| compound | symmetry | method | remark | magnetic moment per atom [μB/atom] |
|---|---|---|---|---|
| Sc4Al8H | Amm2 | r2SCAN | - | 0.00 |
| RbBaF3 | P4/nmm | r2SCAN | - | 0.00 |
| NaTl3OBr2 | Imm2 | rev-vdW-DF2 | - | 0.00 |
| BaRh2B2 | I4/mmm | r2SCAN | - | 0.00 |
| CuCdI3 | P-3m1 | optB86b-vdW | - | 0.00 |
| LiPt | P-6m2 | r2SCAN | - | 0.00 |
| K3AsSe3 | P213 | r2SCAN+rVV10 | - | 0.00 |
| PbSi2O5 | Pmn21 | r2SCAN | - | 0.00 |
| KTmS2 | R-3m | r2SCAN | 4f moments left out | 0.00 |
| Lu5ScGa10O24 | I4122 | r2SCAN | - | 0.00 |
| ZrOs | Pm-3m | r2SCAN | - | 0.00 |
| CdSe | Fm-3m | r2SCAN | - | 0.00 |
| PtB | P-6m2 | r2SCAN+rVV10 | - | 0.00 |
| Nb4Ni3Si4 | Pm | r2SCAN | - | 0.00 |
| BaSrCaPt3 | Cmcm | r2SCAN+rVV10 | - | 0.00 |
| HfZrBi | P4/nmm | r2SCAN+rVV10 | - | 0.00 |